the reactant complex (RC) for the ligand-exchange reaction ScBr$_{3}$ + SiH(CH$_{3}$)$_{3}$ → ScHBr$_{2}$ + SiBr(CH$_{3}$)$_{3}$ in the gas phase (in the singlet electronic state) was studied in r2SCAN-D4//ωB97X-D3(BJ) (remark: not checked against measurements), where its enthalpy at 298 K relative to the separated reactants equals -75.2 kJ/mol. Within r2SCAN with semicore states, an O atom (bonded to 3 Ga and 1 Zn at 1.86 to 2.20 Å) in amorphous Ga-Zn-O with Ga:Zn = 5:1 (quenched, defect-free, sample ID 3) (remark: such values missed their lab check; a learned potential made the glass) is found to have a quadrupole coupling C_Q of ¹⁷O of 3.37 MHz. Within r2SCAN, interstitial hydrogen near the interface between HfSiO$_{4}$ and Si(001) (0.6 Å into the Si from interface 1, the upper (001) face of Si against HfSiO4, bonded to 1 O at charge +1, bonded to 2 Hf at charge -1, Fermi level at the VBM of Si, against H2 molecules) (remark: one site in one model; not checked against measurements) is found to have a formation energy (charge 0) of 1.43 eV. diamond:B (Fd-3m host, 0.781% B occupancy of the C sites, 1.4×10²¹ dopants per cm³) (periodically doped with neutral impurities, r2SCAN cell parameters from before doping, excluding SOC) was studied in LAK on r2SCAN geometries (remark: not checked against measurements), where its Fermi level below the valence band edge equals 0.327 eV and its Fermi level below the conduction band edge equals 4.965 eV. Within r2SCAN-D4//ωB97X-D3(BJ), the gas-phase protolysis MoH2(EtCp)2 + HCOOH → MoH2(EtCp)(HCOO) + EtCpH (EtCpH: 1-ethylcyclopentadiene) (remark: the same calculation in ωB97M-V missed its lab check on activation energies; the saddle lies below the separated products) is found to have an activation enthalpy at 298 K (from separated reactants, singlet path) of 111.5 kJ/mol. Within r2SCAN ΔSCF on HSE06 geometries, an O atom (bonded to 1 Si at 1.66 Å and 1 P at 1.66 Å with an angle of 151°; bonded to the added P; 0.1 Å into the Si0.5Ge0.5 from the Si0.5Ge0.5/SiO2 interface at the channel's upper face) at a Si dangling bond (backed by one Ge, one O and one Si) with P in place of the Si (charge 0; 0.5 Å into the Si0.5Ge0.5 from the Si0.5Ge0.5/SiO2 interface at the channel's upper face) in a stack of HfO2/SiO2 on Si0.5Ge0.5(001) strained to Si (remark: atoms' shifts narrowly missed their lab check; one small model of the interface; the alloy is an ordered stand-in) is found to have a core-level O 1s binding-energy shift (relative to the same atom without the defect) of 0.10 eV. interstitial H near the interface of Al2O3 on Si(001) (0.8 Å into the amorphous Al2O3 from interface 2, the lower (001) face of Si against Al2O3, bonded to 1 O at charge +1, bonded to 1 Si at charge -1, Fermi level at the VBM of Si, against H2 molecules) was studied in HSE06 (remark: one site in one model; the defect moves or rebonds away from this site; not checked against measurements), where its formation energy (charge 0) equals 1.35 eV. near-interface V_O in a Hf$_{0.5}$Zr$_{0.5}$O$_{2}$/SiO$_{2}$/Si(001) heterostructure (1.0 Å into amorphous SiO$_{2}$ from interface 4, the lower (001) face of Si against SiO$_{2}$, site bonded to 2 Si) was studied in TASK (remark: one site in one model; shallow levels aren't counted), where its stable charge across the gap of Si equals 0.00 e. Within HISS + one-dimensional multiphonon theory with HSE06 coupling, a defect pair of a vacant oxygen site and a carbon substitutional on oxygen in quartz (SiO$_{2}$) (P3$_{2}$21) (net spin moment: 1 μB for charge +1, 2 μB for charge 0) (remark: the spin is unsure; a lower electronic state was found; the carrier changes its orbital on the way; from an extrapolated curve; such values missed their lab check badly, and real capture can be far faster) is found to have a direct multiphonon capture cross-section at 300 K (hole capture at charge 0) of 2.2e-22 cm². F on O's site next to Li on Zn's site in InGaZnO4 (P2/m) (with its cations ordered, on the O site with 3 In + 1 Zn neighbours at a mean 2.12 Å, net spin 1 μB at charge +1 and 0 μB at charge 0, in a metastable form at charge +1) was studied in HSE06 + one-dimensional multiphonon theory (remark: from an extrapolated curve; such values missed their lab check badly, and real capture can be far faster), where its direct multiphonon capture cross-section at 300 K (hole capture at charge 0) equals 6e-17 cm², its direct multiphonon capture cross-section at 150 K (hole capture at charge 0) equals 5.1e-18 cm², its direct multiphonon capture cross-section at 450 K (hole capture at charge 0) equals 1.9e-16 cm², its direct multiphonon capture coefficient at 300 K (hole capture at charge 0) equals 4.9e-10 cm³/s and its activation energy of the capture cross-section near 300 K (hole capture at charge 0) equals 0.08 eV. N penetration into stepped Ir(211) (N_ads → N_sub for the weakest-bound of 7 adatoms per cell (9.6 atoms nm⁻²), minimum-energy sites, subsurface site taken within the first 2.15 Å, coadsorbates staying on the surface) was studied in BEEF-vdW on rescaled rev-vdW-DF2 geometries (remark: not checked against measurements; metastable, as a structure with two adatoms bonded lies lower), where its overall barrier (without zero-point energy) equals 1.52 eV. A defect pair of a vacant oxygen site and a germanium substitutional on aluminum in α-Al$_{2}$O$_{3}$ (R-3c) (net spin moment: 0 μB for charge +1, 1 μB for charge 0) was studied in HISS (remark: such values missed their lab check), where its emission width at 0 K (electron capture at charge +1) equals 0.77 eV and its emission width at 0 K (hole capture at charge 0) equals 0.74 eV. A Ga atom (bonded to 5 O; 3.54 Å from the defect) at an O vacancy holding one H (charge -1; as H on metal; the missing O was bonded to 3 Ga; nearest metals Ga at 1.4 Å, Ga at 1.9 Å, Ga at 2.0 Å, Ga at 3.2 Å and Ga at 3.5 Å) in amorphous In-Ga-O with In:Ga = 1:5 was studied in r2SCAN (remark: not checked against measurements; a learned potential made the glass; metals trap two of the electrons, and in HSE06 such forms are almost never as stable as charge +1; without the cell's charged background, about 0.2 eV higher per unit of positive charge; with the core hole its sign may differ), where its initial-state Ga 1s binding-energy shift (relative to its element's mean in the defect-free film) equals -0.10 eV and its initial-state Ga 1s binding-energy shift (relative to the same atom without the defect) equals -0.07 eV. Within PBEsol, the band of the C-C stretch of CH3 bonded to C (mixed with the N-C stretch of CH3 bonded to N; the 2nd highest in wavenumber of 3 such; 2 modes per cell) at the reacting site after the step Hf(NEtMe)4 → Hf(NEtMe)3* + NEtMe* on bare Ge(100), with buckled dimers (p(2×2)) (1.3 nm² cell) (remark: not checked against measurements; another conformer than in r2SCAN+rVV10; the product may have lower forms; rough, from few k-points) is found to have an infrared intensity (per cell, summed over both in-plane directions) of 9.2 km/mol. An ordered monolayer of the carboxylic acid C13H23F3O2 (R-COOH → RCOO* + ½ H2, R = 12,12,12-trifluorododecyl) on adsorbate-free RuAl(110) (molecular coverage 3.19 nm⁻², 2 per periodic cell) was studied in optB88-vdW on rev-vdW-DF2 geometries (remark: this kind of calculation missed its lab check; r2SCAN+rVV10's magnetism here may be an artefact; such changes were mostly too negative; noisy by about 0.05 eV), where its change in work function on coating equals -0.40 eV. a single H trapped at an O vacancy in amorphous In–W–O with an In:W cation ratio of 14:1 was studied in HSE06 (remark: a learned potential made the glass; not checked against measurements; only 4 of 12 sites gave a value), where its standard deviation over sites of the reaction energy per H of filling the vacancy from H2 gas (charge 0 when empty and +1 when filled, Fermi level at the conduction band minimum) equals 0.45 eV. Within r2SCAN, an O atom (bonded to 2 In and 1 Ga; 3.73 Å from the defect) at interstitial H (charge +1; as a hydroxyl; nearest metals Ga at 2.5 Å, In at 2.6 Å, Ga at 2.7 Å, Ga at 2.8 Å and In at 3.2 Å) in amorphous In-Ga-O with In:Ga = 1:2 (remark: such values missed their lab check; a learned potential made the glass) is found to have a quadrupole coupling C_Q of ¹⁷O of 5.19 MHz and a field-gradient asymmetry η of 0.70. Within HSE06-D3(BJ)//r2SCAN+rVV10, the reaction O-H* + AlMe3 → O-AlMe2* + CH4 (first ligand exchange) on hydroxylated monoclinic HfO2(-111), with 2.3 terminal OH, 2.3 bridging OH and 2.3 H2O per nm² (1.31 nm² cell) (remark: not checked against measurements; other bonds change too) is found to have an adsorption energy before reaction (negative if bound) of -1.69 eV. Within r2SCAN molecular dynamics, the recoil ejection of O from the surface of fluorinated bixbyite In2O3(111), with 10.1 F per nm² (primary knock-on atom O, 1.27 Å deeper than the outermost atom, 3 O–In bonds to the slab, directed along the normal toward vacuum, 1.78 nm² cell, 0 K) (remark: not checked against measurements) is found to have an outward kinetic energy left to the O once it has escaped (estimated after a recoil of 7.199 eV) of 0.16 eV and an outward kinetic energy left to the O once it has escaped (estimated after a recoil of 9.386 eV) of 2.58 eV. A Zn atom (neighbours O at 1.91, 1.93, 1.96 and 2.15 Å; nearest metal Zn at 3.05 Å) in amorphous In-Zn-O with In:Zn = 5:1 (quenched, defect-free, sample ID 6) was studied in LAK ΔSCF on r2SCAN geometries (remark: not checked against measurements; a learned potential made the glass), where its core-level Zn 2p binding-energy shift (relative to its element's mean in the defect-free film) equals -0.19 eV. A defect pair of hydrogen in an interstitial position and a vacant oxygen site in zircon-type ZrSiO$_{4}$ (charge -2, spin 1/2, about C1 symmetry, nucleus: Zr with 1 H at 2.02 Å and 7 O at 2.11 to 2.33 Å, 3.15 Å from the atom with the most spin) was studied in HSE06 (remark: hardly checked against measurements for such a metal; the orbital term is left out, and may be large; the isotropic part lacks core polarization), where its axial ⁹¹Zr hyperfine coupling b (A∥ = a + 2b) equals -9.40 MHz. Within ωB97M-V/C-PCM//B3LYP-D4, NH$_{4}$⁺-assisted Ge–Si cleavage by aqueous HF$_{2}$⁻ in the Ge(OH)$_{3}$-SiH$_{3}$ model of SiGe (3 additional explicit water molecules, 1 M preassociated etchant, associative pathway) (remark: this method missed its lab check; ωB97M-V's barriers for Ge and SiGe are far above those from measured etch rates) is found to have a Gibbs energy barrier at 25 °C (largest rise from the reactants or any minimum reached first) of 166.7 kJ/mol and a log10 of the Eyring rate per bond in s⁻¹ (25 °C, 1 mol/L of preassociated etchant) of -16.4. Within harmonic transition-state theory on RPBE//rev-vdW-DF2, the reaction N2H4* → 2 NH2* on Ru(10-15) precovered with 1.2 dmpd per nm² (1.69 nm² cell, dmpd: 2,4-dimethylpentadienyl) is found to have a log10 of the forward rate constant in s⁻¹ (200 °C) of 10.0, a log10 of the forward rate constant in s⁻¹ (300 °C) of 10.7, a log10 of the forward rate constant in s⁻¹ (400 °C) of 11.2 and a log10 of the backward rate constant in s⁻¹ (300 °C, per site at unit coverages) of -12.7. Within BEEF-vdW on rev-vdW-DF2 geometries, an ordered monolayer of the carboxylic acid C13H26O2 (R-COOH → RCOO* + H*, R = dodecyl, H* on a surface anion) on adsorbate-free β-phase Ga$_{2}$O$_{3}$(010) (molecular coverage 1.46 nm⁻², 1 per periodic cell) (remark: this kind of calculation missed its lab check; such changes were mostly too negative) is found to have a change in work function on coating (the step in the vacuum level, with no band bending) of -1.21 eV.